Calculated properties

Calculations on PbTaS2 (space group P-6m2) with r2SCAN, for the best-conducting or the mean polarisation (remark: above a zero of ε1 at 1.53 eV that is too damped to count) yield a lowest plasmon excitation energy (polarization-averaged or polarized along the best-conducting direction) of 18.97 eV.
Calculations on 4H(a)-TaSe₂ with r2SCAN+rVV10, for the best-conducting or the mean polarisation yield a lowest plasmon excitation energy (polarization-averaged or polarized along the best-conducting direction) of 0.69 eV.
With r2SCAN, for the best-conducting or the mean polarisation, we obtain for cubic Y₃Se₃S (space group I4₁32) a lowest plasmon excitation energy (polarization-averaged or polarized along the best-conducting direction) of 1.39 eV.
With r2SCAN, for the best-conducting or the mean polarisation, we obtain for orthorhombic Sc₆Ni₂Pd (space group Immm) (remark: above a zero of ε1 at 0.64 eV that is too damped to count) a lowest plasmon excitation energy (polarization-averaged or polarized along the best-conducting direction) of 12.93 eV.
Calculations on hexagonal Cu₃Zn (space group P6̄m2) with r2SCAN, for the best-conducting or the mean polarisation yield a lowest plasmon excitation energy (polarization-averaged or polarized along the best-conducting direction) of 12.45 eV.
Calculations on monoclinic Ni₅Ge₃ (space group C2/c) (wavelength: 250, thickness: 10) with PBEsol, for the best-conducting or the mean polarisation (remark: above a zero of ε1 at 2.42 eV that is too damped to count) yield a lowest plasmon excitation energy (polarization-averaged or polarized along the best-conducting direction) of 17.78 eV.
With r2SCAN+rVV10, for the best-conducting or the mean polarisation, we obtain for rhombohedral Li₃YIn₄ (space group R3̄m) a lowest plasmon excitation energy (polarization-averaged or polarized along the best-conducting direction) of 11.89 eV.
With r2SCAN, for the best-conducting or the mean polarisation, we obtain for V4BeC2 (space group Cmcm) (remark: above a zero of ε1 at 0.92 eV that is too damped to count) a lowest plasmon excitation energy (polarization-averaged or polarized along the best-conducting direction) of 23.46 eV.
With r2SCAN, for the best-conducting or the mean polarisation, we obtain for Sc6SbSe5 (space group C2/m) (remark: above a zero of ε1 at 1.96 eV that is too damped to count) a lowest plasmon excitation energy (polarization-averaged or polarized along the best-conducting direction) of 18.38 eV.
Calculations on Zr4Ga2S (space group C2/m) with r2SCAN, for the best-conducting or the mean polarisation (remark: above a zero of ε1 at 0.84 eV that is too damped to count) yield a lowest plasmon excitation energy (polarization-averaged or polarized along the best-conducting direction) of 16.91 eV.
With r2SCAN, for the best-conducting or the mean polarisation, we obtain for orthorhombic Tb₄Zn₃Al (space group Pmmm) (remark: above a zero of ε1 at 0.86 eV that is too damped to count) a lowest plasmon excitation energy (polarization-averaged or polarized along the best-conducting direction) of 13.06 eV.
Calculations on orthorhombic Ta₃WSe₂S₆ (space group Imm2) with r2SCAN, for the best-conducting or the mean polarisation yield a lowest plasmon excitation energy (polarization-averaged or polarized along the best-conducting direction) of 1.03 eV.
Calculations on orthorhombic SrCu₄Si (space group Cmmm) with r2SCAN, for the best-conducting or the mean polarisation (remark: above a zero of ε1 at 2.56 eV that is too damped to count) yield a lowest plasmon excitation energy (polarization-averaged or polarized along the best-conducting direction) of 12.66 eV.
Calculations on tetragonal KBaAg₂Te₄ (space group I4mm) with r2SCAN+rVV10, for the best-conducting or the mean polarisation yield a lowest plasmon excitation energy (polarization-averaged or polarized along the best-conducting direction) of 2.11 eV.
Calculations on CaBe2Ge2-type SrPd₂Sb₂ with r2SCAN, for the best-conducting or the mean polarisation (remark: above a zero of ε1 at 2.50 eV that is too damped to count) yield a lowest plasmon excitation energy (polarization-averaged or polarized along the best-conducting direction) of 13.43 eV.
Calculations on cubic Mg₂IrAl (space group F4̄3m) with r2SCAN, for the best-conducting or the mean polarisation (remark: above a zero of ε1 at 2.02 eV that is too damped to count) yield a lowest plasmon excitation energy (polarization-averaged or polarized along the best-conducting direction) of 15.15 eV.